compound & space group & system & functional & remark & result \\
\hline
gaseous LaCl3(SMe2)⁺ & - & doublet, cation of: trichloro(dimethyl sulfide)lanthanum & ωB97X-D3(BJ) & - & shortest La-Cl distance (center to ligand) 2.561 Å; longest La-Cl distance (center to ligand) 2.672 Å; La-S distance 3.156 Å; smallest Cl-La-Cl angle 102 degrees; largest Cl-La-Cl angle 114 degrees; smallest Cl-La-S angle 55 degrees \\
amorphous SiO2 surface with an OH density of 4.1 nm⁻² & - & reaction C2H6ClOSi* + H* → C2H7ClOSi at a full inhibitor layer of dichlorodimethylsilane (bound by SiMe2Cl2 + H* → SiC2H6Cl* + HCl; 2.8 per nm²), 1.45 nm² cell & HSE06-D3(BJ)//r²SCAN+rVV10 & r2SCAN+rVV10 missed its lab check on layers' densities and losses; one patch of a glass that a learned potential made; the slab has a lower form & activation barrier 1.87 eV; reaction energy (to the adsorbed products) 1.81 eV; reaction energy (to the separated products) 2.51 eV; desorption energy of the gaseous product 0.70 eV \\
ZrO2 & Pca21 & Cu on Zr's site & DFT-HSE06 & less sure for a partly filled d or f shell; the host's gap may be too narrow; this method missed its lab check & transition level above valence band (+3/+1) 1.00 eV; transition level below conduction band (+3/+1) 4.52 eV; transition level above valence band (+1/-1) 1.31 eV; transition level below conduction band (+1/-1) 4.22 eV; transition level above valence band (-1/-2) 1.38 eV; transition level below conduction band (-1/-2) 4.15 eV \\
hafnon (HfSiO4) & - & N_O–H_i, charge -1, spin 1/2, about C1 symmetry, nucleus: O with 1 Si at 1.61 Å and 2 Hf at 2.21 Å, 2.21 Å from the atom with the most spin & r²SCAN on HSE06 geometries & this charge is never the stable one; in a test radical the isotropic part was over 25% off the all-electron value & isotropic ¹⁷O hyperfine coupling a 0.26 MHz; axial ¹⁷O hyperfine coupling b (A∥ = a + 2b) -0.87 MHz \\
polar orthorhombic (Pca21) Hf0.5Zr0.5O2 with Sc on 3.12% of the cation sites and P on 3.12% of the cation sites & - & stress-free, one quasi-random Hf15Zr15ScPO64 cell & DFT-r2SCAN & not checked against measurements & Hill bulk modulus 196 GPa; Hill shear modulus 99 GPa \\
tetragonal (P42/nmc) ZrO2 with Y on 12.5% of the cation sites and compensating vacancies on 3.12% of the O sites & - & clamped to the polar phase's (111) plane at -2% biaxial strain, in its own lowest orientation, one quasi-random Zr28Y4O62 cell & DFT-r2SCAN & not checked against measurements; the tetragonal cell is distorted, and is tetragonal only on average & mean optical permittivity 4.92 \\
the aqueous oxidation of the Ge-Ge bond of GeH2(GeH3)-GeH3 (a cluster model of germanium) by H2O2 with NH3 & - & 3 further explicit waters, etchant at 1 mol/L, its parts already together, one-step oxidation & ωB97M-V/SMD//B3LYP-D4 & this method missed its lab check; probably too high, as this functional overestimates saddles with a long O-O bond & Gibbs energy of the transition state relative to the separated reactants (2 Ge-O bonds form, Ge-Ge breaks and O-O breaks, 25 °C) 148.1 kJ/mol \\
Si(100)-(2×1) with every dimer capped by one NH2 and one H, the NH2 groups aligned on one side of the row & - & surface N atom (bonded to 2 H, and to Si of the adsorbate; donating an H bond to Cl, donating an H bond to N; 1.4 Å above the adsorbate-free surface's top heavy atom) beside reacted SiH2Cl2 (split into ClH4NSi (with NH2 from the slab, with no bond to the surface) and Cl (on Si)), coverage 0.85 per nm² & PBEsol ΔSCF on r²SCAN+rVV10 geometries & its lab check passed, but had no case like this; other products may be lower & core-level N 1s binding energy (from the vacuum level of the adsorbate-free surface, calibrated to one measured line) 402.71 eV \\
a single Cu adatom on Mo(100) & - & - & transition-state theory on PBEsol & the same calculation in r2SCAN+rVV10 missed its lab check on barriers; probably depends on the cell's size; the prefactor is assumed, and may be tenfold off & rate per path of exchange with a surface atom (25 °C) 4.1e-07 s⁻¹; rate per path of exchange with a surface atom (100 °C) 0.0027 s⁻¹; rate per path of exchange with a surface atom (250 °C) 61 s⁻¹; rate per path of exchange with a surface atom (400 °C) 16000 s⁻¹ \\
MoN & Pnma & point defect Co_N & RPBE on r²SCAN geometries & not checked against measurements; the perfect host can distort, which makes this less sure & solution energy (against bulk Co and N2) 3.63 eV \\
amorphous Ga-Zn-O with Ga:Zn = 1:1 & - & Ga atom (bonded to 4 O; 2.98 Å from the defect) at interstitial H (charge -1; as H on metal; nearest metals Ga at 1.6 Å, Zn at 2.4 Å, Ga at 3.0 Å, Ga at 3.2 Å and Zn at 3.3 Å) & LAK on r²SCAN geometries & such values missed their lab check; a learned potential made the glass; usually not the lowest form at this charge & quadrupole coupling C_Q of ⁷¹Ga 20.7 MHz \\
baddeleyite-type HfO2 & - & point defect Fe_i, charge 0, spin 1, about C1 symmetry, nucleus: Fe with 3 O at 1.96 to 2.04 Å and 4 Hf at 2.55 to 2.75 Å, part of the defect and with the most spin & DD-PBE0 on HSE06 geometries & - & net spin on the atom (in its Voronoi cell) 2.534 electrons \\
gaseous WH2Cl & - & name: chlorodihydridotungsten & binary-encounter-Bethe (BEB) theory on Hartree-Fock orbitals with an ωB97M-V threshold & not checked against measurements; Hartree-Fock's electronic state may differ from DFT's & total electron-impact ionization cross section at 10 eV 0.116 Å²; total electron-impact ionization cross section at 12 eV 0.408 Å²; total electron-impact ionization cross section at 15 eV 1.63 Å²; total electron-impact ionization cross section at 20 eV 4.07 Å²; total electron-impact ionization cross section at 30 eV 6.93 Å²; total electron-impact ionization cross section at 50 eV 8.89 Å² \\
bare NiAl(110) & - & surface Al atom (bonded to 6 Ni and 4 Al, and to In of the adsorbate; 0.1 Å below the adsorbate-free surface's top heavy atom; one of 2 alike) beside reacted InMe3 (split into C2H6In (on Al and Ni) and CH3 (on Al and Ni)), coverage 1.08 per nm² & r²SCAN on r²SCAN+rVV10 geometries & other products may be lower & Bader charge of Al (ground state) 1.54 e; Bader charge of Al (with the core hole, counting its charge) -0.11 e \\
non-crystalline In–Ga–Zn oxide with [In]:[Ga]:[Zn] = 1:1:2 & - & In atom (neighbours O at 2.04, 2.09, 2.12, 2.14 and 2.31 Å; nearest metal Zn at 2.92 Å; 4.61 Å from the defect) at an O vacancy (charge +1; the missing O was bonded to 2 Ga and 1 Zn; nearest metals Ga at 1.7 Å, Ga at 2.2 Å, Ga at 3.1 Å, Zn at 3.3 Å and Zn at 3.4 Å) & HSE06 on r²SCAN geometries & a learned potential made the glass; this form is never the stable one in HSE06 & net s spin on the atom (in its PAW sphere) 0.006 electrons; net p spin on the atom (in its PAW sphere) 0.002 electrons; net d spin on the atom (in its PAW sphere) 0.001 electrons \\
the gas-phase reaction VCp2 + HF → VCpF + CpH & - & - & r²SCAN-D4//PBE0-D3(BJ) & not checked against measurements & reaction enthalpy at 298 K 69.4 kJ/mol \\
hexagonal CdSe & - & point defect Ge_Se, with the pure elements as reservoirs & DFT-HSE06 & not checked against measurements & formation energy with Fermi level in mid gap 3.78 eV; most stable charge with Fermi level in mid gap 2 e; formation energy with Fermi level at valence band top (charge +4) 1.55 eV; formation energy with Fermi level at valence band top (charge +2) 2.19 eV; formation energy with Fermi level at valence band top (charge 0) 3.95 eV; formation energy with Fermi level at valence band top (charge -1) 5.21 eV \\
InF3 (01-12) surface & - & ligand transfer F* + GeCl4 → Cl* + GeFCl3, which hands Cl to a top In atom (originally bonded to 6 F), 1.17 nm² cell & rev-vdW-DF2//r²SCAN+rVV10 & r2SCAN+rVV10 missed its lab check on barriers & activation barrier (from the adsorbed state) 0.21 eV; transition-state energy (relative to the separated reactants) -0.12 eV; reverse barrier (from the adsorbed products) 0.30 eV; overall barrier (largest rise from any state to a later one, desorption included) 0.21 eV \\
4H-SiC & P63mc & point defect Nb_C, on the 2a site with 4 Si neighbours at a mean 1.89 Å, in the growth that favours it most, with chemical potentials relative to the elements of -1.08 eV for Nb and -0.33 eV for C & r²SCAN with HSE06 band edges & not converged with the cell's size; not checked against measurements & formation energy with Fermi level at valence band top (charge +2) 5.90 eV; formation energy with Fermi level at valence band top (charge +1) 7.32 eV; formation energy with Fermi level at valence band top (charge -1) 12.64 eV; formation energy with Fermi level in mid gap 8.89 eV \\
Cu2O(100) with 5.6 bridging OH/nm² (model of native copper oxide) & - & reaction [C4H9O3P]H* + Hf(NMe2)4 → [C4H9O3P]Hf(NMe2)3* + HNMe2 (Hf(NMe2)4 = tetrakis(dimethylamido)hafnium) at a full inhibitor layer of butylphosphonic acid (bound by BuPO3H2 + OH* → PC4H10O3* + H2O; 5.6 per nm²), less one molecule per cell,, 1.43 nm² cell & optB88-vdW//r²SCAN+rVV10 & not checked against measurements; a surface atom is drawn up, over an unknown barrier; its electronic state is in doubt; other bonds change too; the reference layer relaxed to a lower form & reaction energy (from the separated reactants to the adsorbed products) -0.78 eV; reaction energy (from the separated reactants to the separated products) -0.21 eV \\
an O vacancy holding one H in amorphous In-Ga oxide (In:Ga = 2:1) & - & charge +1, with H bonded to Ga at 1.75 Å, In at 2.02 Å, In at 2.17 Å, and 2.45 Å from the nearest O & DFT-r2SCAN & a learned potential made the glass; this method's wavenumbers just missed their lab check & highest harmonic wavenumber of H 1295 cm-1; Bader charge of H -0.50 e \\
the gas-phase dissociative electron attachment e⁻ + SiHI2 → SiI2⁻ + H & - & - & ωB97M-V//ωB97X-D3(BJ) & not checked against measurements & thermochemical threshold energy at 0 K 0.29 eV \\
the reaction SiHF3* → SiHF2* + F* on Ir(111) & - & - & optB88-vdW//rev-vdW-DF2 & not checked against measurements & reaction energy (each species adsorbed separately) 0.67 eV \\
gaseous ZnH(OiPr)⁺ & - & doublet, cation of: hydrido(isopropoxo)zinc & ωB97X-D3(BJ) & - & Zn-H distance (center to ligand) 1.505 Å; Zn-O distance 1.916 Å; H-Zn-O angle 179 degrees \\